Calculated properties

We ran r2SCAN meta-GGA on He(i) in ThUCu4Si4 in P4/mmm and found that its binding energy of one added He atom is -2.94 eV, its volume that one added He atom takes up is 7.2 Å³ and its change of the cell's net moment with one He atom added is 0.00 μB.
We ran r2SCAN meta-GGA on He(i) in Ca2Pt6Ge in C2/m (remark: in a cell of 18 atoms) and found that its binding energy of one added He atom is -1.31 eV and its volume that one added He atom takes up is 4.7 Å³.
When He(i) in Y5ZrN6 in C2/m is calculated with r2SCAN meta-GGA, the binding energy of one added He atom is -2.48 eV, the volume that one added He atom takes up is 4.5 Å³ and the change of the cell's net moment with one He atom added is 0.00 μB.
We ran r2SCAN meta-GGA on He(i) in CrB-type YSi and found that its binding energy of one added He atom is -1.79 eV, its volume that one added He atom takes up is 4.5 Å³ and its change of the cell's net moment with one He atom added is 0.00 μB.
When He(i) in CoAl5 in I4/mcm is calculated with r2SCAN meta-GGA, the binding energy of one added He atom is -2.21 eV, the volume that one added He atom takes up is 7.3 Å³ and the change of the cell's net moment with one He atom added is 0.00 μB.
We ran r2SCAN meta-GGA on He(i) in Co2AlSi2 in P-3m1 and found that its binding energy of one added He atom is -1.98 eV, its volume that one added He atom takes up is 3.8 Å³ and its change of the cell's net moment with one He atom added is 0.00 μB.
We ran r2SCAN meta-GGA on He(i) in Ru2Ge3 in P-4c2 and found that its binding energy of one added He atom is -2.78 eV, its volume that one added He atom takes up is 6.4 Å³ and its change of the cell's net moment with one He atom added is 0.00 μB.
When interstitial He in NaPrSe2 in R-3m is calculated with r2SCAN meta-GGA (remark: 4f moments left out), the binding energy of one added He atom is -0.75 eV, the volume that one added He atom takes up is 12.3 Å³ and the change of the cell's net moment with one He atom added is 0.00 μB.